DFT results

Ga4AlP3As2 (Cm, monoclinic) by GFN1-xTB (tight binding) => lowest optical phonon at the zone centre (negative if imaginary) 62.18 cm⁻¹
Ba4Ni2In2O9 (Fmmm, orthorhombic) by r2SCAN meta-GGA => net magnetic moment 0.0 μB per atom
Ru4RhCoAl6 (P4mm, tetragonal) by DFT (PBE) => volume 13 Å³ per atom
La2RuAlO6 (I4/m, tetragonal) by WC => net magnetic moment 0.1 μB per atom
GaB4N4P (R3m, rhombohedral) by DFT (PBE) => density of states within about 0.2 eV of the Fermi level 0.036 states/eV per atom
hexagonal close-packed aluminum, under biaxial strain of -2.4% in the (0001) plane by SevenNet-l3i5 (machine-learned potential) => lowest optical phonon at the zone centre (negative if imaginary) 126.6 cm⁻¹
WMoS2Se2 (P3m1, trigonal), +4.5% biaxial strain parallel to (0001), zero out-of-plane strain by PBE+D3(BJ) => energy relative to the unstrained cell 55.25 meV/atom, mean in-plane stress, positive in tension 9.879 GPa
ScInAlN3 (P3m1, trigonal), uniaxial [11-20] strain of +1.5%, laterally clamped by MACE-MPA-0 (machine-learned potential) => energy relative to the unstrained cell 2.807 meV/atom, uniaxial stress, positive in tension 5.396 GPa
IrO2 (iridium dioxide) (Pa-3, cubic) by DFT-LDA => bulk modulus 352 GPa
Fe5Co2 (C2/m) by EAM (force field) => bulk modulus 180 GPa
zinc-blende silicon carbide by RPBE => formation energy -0.2 eV per atom [observed: formation enthalpy -62.7 kJ/mol (3C, 298 K)]
NiSi (nickel monosilicide) (Pmmn, orthorhombic), under uniaxial strain of -1.2% in the [010] direction by PET-OMat-S (machine-learned potential) => lowest optical phonon at the zone centre (negative if imaginary) 180.8 cm⁻¹
Cu3Au-type Ni3Mn by PW91 => density of states within about 0.2 eV of the Fermi level 1.107 states/eV per atom, spin polarisation near the Fermi level 12.23 %, largest spin moment on one atom 2.989 μB [observed: ordered moment 3.2 μB (for Mn, ordered alloy)]
chalcopyrite CuAlS2 (I-42d) by WC (remark: doubtful: it includes the strain energy of another functional's geometry) => formation energy -0.8 eV per atom
Zr3Si3P8 (P-6, hexagonal), at a pressure of 5 GPa by DFT (PBE) => computed band gap 0.0 eV
Ga2Al2GeO8 (C2/m, monoclinic), under uniaxial strain of +1.2% in the [001] direction by DFT (PBE) => hole mass (harmonic mean over directions) 3.443 m_e, energy relative to the unstrained cell 0.988 meV/atom, uniaxial stress, positive in tension 2.600 GPa